Simulation summary

Mg in place of Hf at the 180° domain wall on (100) in polar orthorhombic (Pca21) Hf0.5Zr0.5O2, with the tetragonal pattern reversed and the polar layers in register, cations ordered in planes that alternate along c, charge -2, defect at (0, 0, 0) of the non-polar parent's cell, one defect per 51 Å² of wall, wall moving with oxygen crossing the cation plane; r2SCAN on r2SCAN+rVV10 geometries (remark: not checked against measurements); barrier for the same area of wall without the defect 0.105 eV
amorphous In-Ga-Zn oxide (In:Ga:Zn = 5:1:6), O atom (bonded to 2 In and 1 Zn at 1.91 to 2.12 Å), defect-free, quenched sample 7; HSE06 on r2SCAN geometries (remark: such values missed their lab check; a learned potential made the glass); quadrupole coupling C_Q of ¹⁷O 5.55 MHz
Ti45W30N25 with an amorphous structure, formed by rapid cooling of the melt; r2SCAN on PBEsol geometries (remark: its elements have begun to separate, so it may depend on the cell's size; a learned potential made the glass); density of states at the Fermi level 0.61 states/(eV atom)
Ni(tmeda)Cl2 + Cl → Ni(CH3N(CH2)CH2CH2N(CH3)CH3)Cl2 + HCl in the gas phase, tmeda: tetramethylethylenediamine; r2SCAN-D4//ωB97X-D3(BJ) (remark: the same calculation in ωB97M-V missed its lab check on transition metals' reaction enthalpies; spin-contaminated); reaction enthalpy at 298 K -120.4 kJ/mol
rhombohedral YOF in R-3m, Sc on Y's site; DD-RSH-CAM (remark: this charge state isn't settled); distance from the Sc atom to its nearest neighbour, O (charge +4) 1.97 Å; displacement of the Sc atom from the lattice site (charge +4) 0.58 Å; distance from the Sc atom to its nearest neighbour, O (charge +3) 2.06 Å; displacement of the Sc atom from the lattice site (charge +3) 0.51 Å; distance from the Sc atom to its nearest neighbour, O (charge +2) 2.04 Å; displacement of the Sc atom from the lattice site (charge +2) 0.40 Å
a-In-Zn-O (cation ratio In:Zn = 1:1), O atom (bonded to 2 In and 2 Zn; 3.93 Å from the defect) at an O vacancy with one H 2.0 Å away (charge -1; as H on metal; the missing O was bonded to 3 In and 1 Zn; the metals nearest to the vacant site are Zn at 1.5 Å, In at 2.0 Å, In at 2.3 Å, In at 2.8 Å and In at 3.0 Å); r²SCAN (remark: such values missed their lab check; a learned potential made the glass; it may ionize in a larger cell; metals trap two of the electrons, and in HSE06 such forms are almost never as stable as charge +1); quadrupole coupling C_Q of ¹⁷O 2.70 MHz; field-gradient asymmetry η 0.63
a-In-Zn-O (cation ratio In:Zn = 1:5), Zn atom (bonded to 4 O; 3.39 Å from the defect) at an O vacancy holding one H (charge +1; as H on metal; the missing O was bonded to 2 In and 2 Zn; nearest metals Zn at 2.0 Å, Zn at 2.0 Å, In at 2.2 Å, In at 2.9 Å and Zn at 3.2 Å); r²SCAN (remark: such values missed their lab check; a learned potential made the glass); quadrupole coupling C_Q of ⁶⁷Zn 20.5 MHz; field-gradient asymmetry η 0.48
wurtzite AlN in P63mc, P on Al's site, net spin 1 μB at charge +1 and 0 μB at charge 0, in a metastable form at charge +1; r²SCAN (remark: one charge is never the lowest (negative U)); mass-weighted displacement ΔQ between the charge states (+1/0) 2.57 amu^½ Å; largest displacement of an atom between the charge states (+1/0) 0.52 Å
the reaction CH3CH(CH3)OH* → CH3C(CH3)OH* + H* on Mo(110) precovered with 1.1 PhMe per nm², 1.75 nm² cell; r2SCAN+rVV10//rev-vdW-DF2 (remark: the same calculation in rev-vdW-DF2 missed its lab check on clean surfaces' barriers; the clean surface's cell may differ in width); energy of the transition state less that on the clean surface, both relative to the gas 0.12 eV
tungsten mononitride in Pm-3m, sulfur interstitial defect (S_i), S on the N site with the host atom pushed off it, p(H2S) = p(H2) = 1 bar, assuming no compound formation; RPBE on rescaled r2SCAN geometries (remark: not checked against measurements; the lowest interstitial has a host atom off its site, which may take a high barrier to reach; in the undisturbed crystal it would dissolve less, bind to vacancies more strongly and perhaps move faster); log10 of the solubility in S atoms per host atom (100 °C) -48.6; log10 of the solubility in S atoms per host atom (400 °C) -28.0; log10 of the solubility in S atoms per host atom (800 °C) -18.3
oxygen interstitial (O_i) in the vicinity of the Al2O3–4H-SiC(0001) interface, 0.4 Å into the amorphous Al2O3 from interface 2, the C face, (000-1), of 4H-SiC against Al2O3, bonded to 3 Si at charge +2, bonded to 2 Al + 1 C at charge -2; HSE06 (remark: one site in one model; a metastable level; includes a wider rearrangement of the stack; the defect moves or rebonds away from this site; its depth differs with its charge; this method missed its lab check); transition level above valence band of amorphous Al2O3 (+1/0) 3.79 eV; transition level below conduction band of amorphous Al2O3 (+1/0) 1.65 eV
gaseous Cu(SiH3)2(acac), acac: acetylacetonate; ωB97X-D3(BJ); dipole moment 1.31 D
the reaction Rh(acac)(cod)* + H* → Rh(cod)* + Hacac* on Rh(111) precovered with 5.1 H per nm², 1.57 nm² cell, Hacac: acetylacetone (enol), acac: acetylacetonate, cod: 1,5-cyclooctadiene; optB88-vdW//rev-vdW-DF2 (remark: the same calculation in rev-vdW-DF2 missed its lab check on clean surfaces' barriers; a lower path, on which other bonds change too, may exist); activation barrier from the separately adsorbed reactants 1.26 eV
(0001) surface of α-Al2O3, hydroxylated with 15.3 bridging OH per nm², reaction O-Al(NMe2)2* + H2O → O-Al(NMe2)(OH)* + HNMe2 (co-reactant's ligand exchange; following O-H* + Al(NMe2)3 → O-Al(NMe2)2* + HNMe2; the grafted Al is bonded to one O and one OH of the surface), A_cell = 1.37 nm²; transition-state theory on r2SCAN+rVV10 (remark: this method missed its lab check on barriers); log10 of the rate constant of crossing the barrier in s⁻¹ (from an intermediate, 100 °C) 7.8; log10 of the rate constant of crossing the barrier in s⁻¹ (from an intermediate, 200 °C) 8.7; log10 of the rate constant of crossing the barrier in s⁻¹ (from an intermediate, 300 °C) 9.3; log10 of the rate constant of crossing the barrier in s⁻¹ (from an intermediate, 400 °C) 9.8
(100) LiF, ligand transfer F* + Al(C2H5)3 → C2H5* + AlF(C2H5)2, which hands C2H5 to a top Li atom (originally bonded to 5 F), 1.18 nm² slab cell; r2SCAN+rVV10; length of the new C-Li bond in the product 2.38 Å
reactant complex of the gas-phase ligand exchange Pt(MeCp)(CH3)3 + Al(C2H5)3 → Pt(C2H5)(MeCp)(CH3)2 + Al(C2H5)2(CH3), spin multiplicity 1; ωB97M-V//ωB97X-D3(BJ) (remark: not checked against measurements); enthalpy at 298 K relative to the separated reactants -21.2 kJ/mol
aqueous cleavage of the Hf-O bond of Hf(OH)3-OZr(OH)3 (a cluster model of doped or mixed HfO2) by H3PO4, 1 M etchant, 3 more waters treated explicitly, bond from the metal to the incoming group forms first; ωB97M-V/SMD//B3LYP-D4 (remark: this method missed its lab check; includes the metal's uptake of water; the metal may hold too few waters; forms with a further bridge, which can be much lower, were left out); electronic energy of the reactant complex relative to the separated reactants -179.9 kJ/mol; electronic energy of the first transition state relative to the separated reactants (Hf-O forms) -172.6 kJ/mol; electronic energy of the third transition state relative to the separated reactants (Hf-O breaks) -183.3 kJ/mol; electronic energy of the product complex relative to the separated reactants -208.1 kJ/mol
SiH2(OH)-SiH3 + ClO⁻ reaction in water (Si–Si bond oxidation, silicon cluster model), microsolvated by 3 additional waters, 1 mol/L etchant, concerted oxidation; r2SCAN-D4/SMD//B3LYP-D4 (remark: this method missed its lab check); Gibbs energy of the reactant complex relative to the separated reactants (25 °C) 13.5 kJ/mol; Gibbs energy of the transition state relative to the separated reactants (2 Si-O bonds form, Si-Si breaks and O-Cl breaks, 25 °C) 34.0 kJ/mol; Gibbs energy of the product complex relative to the separated reactants (25 °C) -488.2 kJ/mol
H2O + Si(OH)3(SiH2F) → SiH3F + Si(OH)4 (in water), 1 M undissociated species in pure water, implicit solvent only; ωB97M-V/SMD//B3LYP-D4 (remark: checked against only a few measurements); Gibbs energy of reaction at 25 °C -137.6 kJ/mol; electronic energy of reaction -124.1 kJ/mol
Ru(0001) slab with H adatoms in threefold fcc sites at full monolayer coverage, C atom (in C8H22N2Si; bonded to 3 H and C; C-C 1.53 Å) of reacted SiH2(NHtBu)2 (turned into C8H23N2Si (with H from the slab, on Ru)), adsorption density 0.63 nm⁻²; r2SCAN ΔSCF on r2SCAN+rVV10 geometries (remark: not checked against measurements; other products may be lower; the hole is probably overscreened in this small cell); core-level C 1s binding-energy shift (relative to C bonded to 3 H and C in gaseous SiH2(NHtBu)2, after adding the adsorbate-free surface's work function) -0.45 eV; final-state (screening) part of the C 1s shift (relative to C bonded to 3 H and C in gaseous SiH2(NHtBu)2, after adding the adsorbate-free surface's work function) -1.63 eV
surface dissociation step Hf(NH)F4* + * → Hf(NH)F3* + F* on Hf/N-terminated HfN(100); RPBE//rev-vdW-DF2; activation barrier from the adsorbed reactant 1.25 eV
a-In-Ga-O (cation ratio In:Ga = 3:1), O atom (of a hydroxyl; neighbours In at 2.19 Å (which has 6 O), In at 2.24 Å (6 O), In at 2.48 Å (6 O); H at 0.979 Å; 0.98 Å from the defect) at interstitial H (charge +1; as a hydroxyl; nearest metals In at 2.5 Å, In at 2.7 Å, In at 2.9 Å, In at 3.0 Å and In at 3.1 Å); LAK with a full core hole on r2SCAN geometries (remark: such values missed their lab check; a learned potential made the glass); shift of the onset of the O K-edge absorption (relative to the same atom without the defect) 2.34 eV; shift of the centroid of the O K-edge absorption (relative to the same atom without the defect) 0.75 eV
the reaction Ni(iPr-amd)2* → Ni(iPr-amd)* + iPr-amd* on Al/Ni-terminated NiAl(110) precovered with 0.6 iPr-amd per nm², 1.64 nm² cell, iPr-amd: N,N'-diisopropylacetamidinate; harmonic transition-state theory on r2SCAN+rVV10//rev-vdW-DF2 (remark: the same calculation in rev-vdW-DF2 missed its lab check on clean surfaces' barriers; the layer rearranges into a higher form than its reference, and a lower one may exist; the barrier may be far too high, as the path may not begin at the reactant's lowest pose; the barrier may be far too high, as the top wasn't joined to the reactant; no saddle, as the path falls straight to the products; may be too fast, as any rise to the separated fragments isn't counted); log10 of the forward rate constant in s⁻¹ (200 °C) 3.3; log10 of the forward rate constant in s⁻¹ (300 °C) 4.8; log10 of the forward rate constant in s⁻¹ (400 °C) 5.9
Si(100)-(2×1), with one Cl on each dimer atom, etch step (*O)2(*SiCl)SiCl + Cl2(g) → (*O)2SiCl2 + *SiCl2 (Cl2 breaking the Si-Si dimer bond; O inserted in two of its back bonds), 1.18 nm² cell; transition-state theory on rev-vdW-DF2//r2SCAN+rVV10 (remark: r2SCAN+rVV10 missed its lab check on barriers; a lower path may exist); log10 of the rate of crossing the barrier in s⁻¹ (from the gas at 1 Torr, per free site, 25 °C) -6.1; log10 of the rate of crossing the barrier in s⁻¹ (from the gas at 1 Torr, per free site, 250 °C) -2.5; log10 of the rate of crossing the barrier in s⁻¹ (from the gas at 1 Torr, per free site, 600 °C) -0.4; log10 of the rate constant of crossing the barrier in s⁻¹ (from the adsorbed state, 25 °C) 1.1; log10 of the rate constant of crossing the barrier in s⁻¹ (from the adsorbed state, 250 °C) 5.5
Ge(111), with one H on each top Ge atom, band of the antisymmetric N-C stretch of CH3 bonded to N (3 modes per cell) at the reacting site after the step Ge-H* + Hf(NMe2)4 → Ge-Hf(NMe2)3* + HNMe2, 1.2 nm² cell; PBEsol (remark: not checked against measurements; the product may have lower forms); infrared intensity (per cell, field normal to the surface) 4.8 km/mol
C in Fd-3m, B on C's site next to Si on C's site, charge 0, spin 1/2, about C3v symmetry, nucleus: Si with 3 C at 1.73 Å and 1 B at 1.83 Å, part of the defect, 1.83 Å from the atom with the most spin; HSE06 (remark: the isotropic part lacks core polarization); isotropic ²⁹Si hyperfine coupling a -147 MHz; axial ²⁹Si hyperfine coupling b (A∥ = a + 2b) -49.4 MHz
amorphous Ta2O5 network, one Kr atom, min.-energy site, 1 cell, d(center–nearest atom) = 2.81 Å in pristine glass, min. contact d(Kr···O) = 2.96 Å; r2SCAN on r2SCAN+rVV10 geometries (remark: not checked against measurements; a learned potential made the glass); solution energy (from the free gas, negative if bound) 0.44 eV
the gas-phase oxidative addition IrCp(CO) + HBr → IrHCpBr(CO); ωB97X-D3(BJ); reaction entropy at 298 K and 1 bar -160.3 J/(mol K); zero-point contribution to the reaction enthalpy 13.1 kJ/mol
hydroxylated α-cristobalite SiO2(101) (single silanols, 4.9 OH/nm²), band of the rock of CH3 bonded to C (mixed with the C-C stretch of CH3 bonded to C; 2 modes per cell) at the reacting site after the step O-H* + Ru(EtCp)(dmpd) → O-Ru(EtCp)* + Hdmpd (dmpd = 2,4-dimethylpentadienyl), 1.6 nm² per periodic cell; r2SCAN+rVV10 (remark: not checked against measurements; the product may have lower forms); infrared intensity (per cell, field normal to the surface) 0.1 km/mol
titanium trialuminide in I4/mmm, phosphorus interstitial defect (P_i), lowest-energy site, P coordinated by 5 Al and 4 Ti, host Al atoms pushed off their lattice sites, referenced to P2 gas; PBEsol on rescaled r2SCAN geometries (remark: not checked against measurements); solution energy (without zero-point energy) 0.23 eV; solution energy (with zero-point energy from r2SCAN) 0.26 eV
gaseous BCl3(OH2), name: aquatrichloroboron; binary-encounter-Bethe (BEB) theory on G0W0 levels//ωB97X-D3(BJ) (remark: this method missed its lab check); peak total electron-impact ionization cross section 14.6 Å²
monoclinic gallium oxide, calcium replacing gallium next to a vacancy on the gallium sublattice (Ca_Ga–V_Ga), 4-fold O-coordinated Ga site (mean distance 1.84 Å) and 6-fold O-coordinated Ga site (mean distance 2.00 Å), total magnetic moment 2 μB for q = 0 and 1 μB for q = -1; HSE06 (remark: the same atoms are lower as another defect; such energies were too low in their lab check); vertical emission energy if radiative (electron capture at charge 0) 1.20 eV; vertical photoionization energy (electron release from charge -1) 3.64 eV